Simulation summary

A (010)-oriented surface of Co2Fe3 (Fmmm, #69) (5.9 Å film) was studied in r2SCAN, where its work function equals 4.95 eV. Within PBE, a (110)-oriented surface of Nb2CN (P4/mmm, #123) (4.4 Å film) is found to have a work function of 3.31 eV. Within r2SCAN, the (010) surface of orthorhombic InS (Pnnm) (10.7 Å film) is found to have a work function of 4.42 eV. A (0001)-oriented surface of Mo3NaSe3 (P63/m, #176) (6.7 Å film) was studied in PW91, where its work function equals 3.98 eV. When Bi (R-3m) is measured, the work function is 4.4 eV (average of many determinations). A (11-20)-oriented surface of rhombohedral elemental bismuth (R-3m, #166) (9.2 Å film) was studied in PBE, where its work function equals 4.06 eV. An I-for-Se substitution in a sheet of SnSeTe (25% I) was studied in r2SCAN (remark: doubtful), where its work function equals 5.25 eV. A (010)-oriented surface of WTi (Cmmm, #65) (11.3 Å film) was studied in WC, where its work function equals 4.71 eV. The (11-20) surface of Li3InGa (R3m) (6.9 Å film) was studied in RPBE, where its work function equals 3.45 eV. An Al-for-Sn substitution (next to 6 Se) in a sheet of Sn2Se3S (1 in 12) was studied in PBE, where its work function equals 6.14 eV. As measured, Ni (A1 (fcc), Fm-3m) has a work function of 5.01 eV (photoelectric emission). Within PBE, a (10-10)-oriented surface of hexagonal close-packed nickel (8.6 Å film) is found to have a work function of 4.95 eV. A neutral Ga vacancy in a sheet of gallium monotelluride (36-atom cell) was studied in PBEsol, where its work function equals 5.18 eV. Within PBE, a (010)-oriented surface of NiFeB2 (Pmn21, #31) (15.2 Å film) (remark: doubtful) is found to have a work function of 4.05 eV. Within PBE, a (110)-oriented surface of FeRuV2 (P4/mmm, #123) (6.2 Å film) (remark: doubtful) is found to have a work function of 4.34 eV. The (100) surface of Hf2CSi (Pmn21) (9.6 Å film) was studied in r2SCAN, where its work function equals 4.10 eV. A (100)-oriented surface of Co2CSe (Pmn21, #31) (8.3 Å film) was studied in AM05, where its work function equals 5.11 eV. A (010)-oriented surface of RbCs2 (Fmmm, #69) (15.1 Å film) was studied in PBE, where its work function equals 2.08 eV. A (001)-oriented surface of Mo2WSi6 (C222, #21) (6.6 Å film) was studied in HSE06+D3(BJ), where its work function equals 4.26 eV. A (11-20)-oriented surface of NbTaC (P3m1, #156) (4.7 Å film) was studied in LDA, where its work function equals 3.43 eV. Within LDA, a (001)-oriented surface of Ti3CN2 (I4/mmm, #139) (6.4 Å film) is found to have a work function of 3.29 eV. Within LDA, the (001) surface of AgCuF4 (P21/c) (10.6 Å film) is found to have a work function of 6.84 eV. A (0001)-oriented surface of Zn3Li (P63/mmc, #194) (6.4 Å film) was studied in r2SCAN, where its work function equals 4.27 eV. A (010)-oriented surface of WSiGe (Pmmn, #59) (8.0 Å film) was studied in PBE, where its work function equals 4.52 eV. A (010)-oriented surface of Pt3Sc2Si2 (Pbam, #55) (13.1 Å film) was studied in PBE, where its work function equals 3.65 eV. Experimentally, PbTe (cubic, Fm-3m) has a work function of 5 eV (298 K). Within revPBE, a (110)-oriented surface of B1 lead monotelluride (7.0 Å film) is found to have a work function of 4.34 eV. A (11-20)-oriented surface of NiAs-type chromium monoantimonide (P63/mmc, #194) (8.0 Å film) was studied in PBEsol, where its work function equals 4.53 eV. A (010)-oriented surface of TiNb3O8 (Cmmm, #65) (10.4 Å film) was studied in r2SCAN, where its work function equals 3.96 eV. A (110)-oriented surface of Ru2NbTi (P4/mmm, #123) (6.6 Å film) was studied in PBE, where its work function equals 4.50 eV. A (001)-oriented surface of NiRuSi2 (P21, #4) (9.1 Å film) was studied in PBEsol, where its work function equals 4.49 eV. A sheet of Mo4STe7 (Pm) (2 layers) was studied in PBE+D3(BJ) (remark: doubtful), where its work function equals 4.37 eV. A (010)-oriented surface of PtIrGeSi (P21/m, #11) (3.6 Å film) was studied in LDA, where its work function equals 4.81 eV. A (11-20)-oriented surface of Ti2CO (R-3m, #166) (9.0 Å film) was studied in LDA, where its work function equals 3.44 eV. When the (0001) surface of Zn (P63/mmc) is measured, the work function is 4.26 eV ((0001) face, photoelectric). A (0001)-oriented surface of hcp zinc metal (12.0 Å film) was studied in PBEsol, where its work function equals 4.15 eV.